Calculated properties

formula & space group & system & theory & result \\
\hline
monoclinic wolframite NbScO4 & - & - & DFT (r2SCAN) & ε(0) 25 \\
Al5Nb & R-3c & - & MS1 & mean atomic volume 16 Å³/atom \\
IrB & P63/mmc & - & PBEsol+SOC & ΔHf -0.2 eV atom⁻¹ \\
Al3AuRu2 & Cmmm & - & hybrid DFT (HSE06) & density of states within about 0.2 eV of the Fermi energy 0.126 states/eV per atom \\
Cd3ZnSTe3 & P3m1 & - & BEEF-vdW & ΔHf -0.5 eV atom⁻¹ \\
Al5PAsSb3 & Imm2 & - & DFT (r2SCAN) & frequency of the lowest Γ-point optical mode (negative values denote imaginary frequencies) 58.06 cm^-1 \\
Y2Cs2S3Te & P3m1 & (0001) biaxial strain, ε = -1.5% & DD-RSH-CAM & theoretical band gap 2.0 eV \\
AuYSe2 & C2/m & - & DFT (PBEsol) & ε(0) 11 \\
Al2PdIr2FeTi2 & P-4m2 & (001) biaxial strain, ε = -2% & HSE12s & theoretical band gap 0.0 eV \\
RuTiTe & F-43m & lattice fixed to that of TiFeTe & QSGW & theoretical minimum direct energy gap 2.361 eV \\
PdNiCuIn & I-4m2 & - & DFT (LDA) & mean atomic volume 14 Å³/atom \\
ZrSrSe2 & P63/mmc & - & SevenNet-l3i5 (machine-learned potential) & ΔHf -1.4 eV atom⁻¹ \\